Al adatom on the Al-terminated D0_22 Al3V(101) surface, unreconstructed surface, lowest-energy termination
functional: r²SCAN
remark: not checked against measurements; uses lower magnetic states in which it wasn't relaxed; this ideal face wouldn't be stable in equilibrium
Vineyard prefactor for hopping across [010]: 68 THz
magnitude of the imaginary mode frequency at the saddle point for the hop across [010]: 3.2 THz

amorphous In-Ga-Zn oxide (In:Ga:Zn = 3:2:1), O atom (neighbours Ga at 1.80 Å (which has 4 O), In at 2.13 Å (6 O), In at 2.23 Å (5 O), Zn at 2.36 Å (4 O); 2.6 Å from the defect) at an O vacancy holding two H (charge 0; as two H on metals; the missing O was bonded to 2 In and 1 Zn; nearest metals In at 2.0 Å, Zn at 2.3 Å, In at 2.4 Å, Ga at 2.8 Å and Ga at 3.4 Å)
functional: r²SCAN
remark: such values missed their lab check; a learned potential made the glass
¹⁷O quadrupole coupling C_Q (eQV_zz/h): -3.53 MHz
quadrupolar asymmetry parameter ηQ: 0.71